Computed values

MoCl5 adsorbed on Ru(0001), with a full layer of H in fcc hollows, coverage 0.99 per nm², intact by r2SCAN+rVV10 => sum of the net atomic Bader charges over the adsorbate -0.42 e, adsorption-induced work function change 1.11 eV, absolute net spin population of the adsorbate from Hirshfeld analysis 1.53 μ_B